Computed values

| Compound | Space group | Theory | Remark | Formation enthalpy [eV/atom] |
|---|---|---|---|---|
| Rh2CuSn | P4/mmm | PET-OMat-S (machine-learned potential) | - | -0.25 |
| In<sub>3</sub>AsS<sub>3</sub> | Cm | optB86b-vdW | doubtful: it includes the strain energy of another functional's geometry | -0.48 |
| HfRu<sub>2</sub>P<sub>2</sub> | I4/mmm | AM05 | doubtful: it includes the strain energy of another functional's geometry | -0.87 |
| KRhTe<sub>2</sub> | R-3m | r²SCAN | - | -0.73 |
| Sc2TiZnC | P4/mmm | GGA-PBEsol | - | -0.46 |
| SrCuCl<sub>4</sub> | I4/mcm | r²SCAN | not the ground state | -1.76 |
| CaAgGa<sub>3</sub> | I-4m2 | r²SCAN | - | -0.40 |
| Ba<sub>3</sub>Zn<sub>2</sub>Sb<sub>4</sub> | C2/m | r²SCAN | - | -0.93 |
| Cu<sub>2</sub>CdSnSTe<sub>3</sub> | Cm | MACE-MPA-0 (machine-learned potential) | - | -0.28 |
| HfAu<sub>4</sub>Zn | Cmmm | rMS-RPBEl | - | -0.46 |
| Hf<sub>3</sub>Au<sub>6</sub>Zn<sub>2</sub>Ga | Immm | LDA | doubtful: it includes the strain energy of another functional's geometry | -0.49 |
| Ca<sub>2</sub>SnPb<sub>3</sub>Te<sub>6</sub> | C2 | vdW-DF3-opt1 | doubtful: it includes the strain energy of another functional's geometry | -0.82 |
| BaAgSi2P3 | P21/m | r²SCAN | - | -0.53 |
| Zr2Ti3MoC6 | P4/mmm | GAM | - | -0.04 |
| SrAgLiGe<sub>2</sub> | I-4m2 | GGA-PBEsol | - | -0.46 |
| Mo<sub>2</sub>Ru<sub>3</sub> | I4/mmm | PET-OMat-S (machine-learned potential) | - | 0.22 |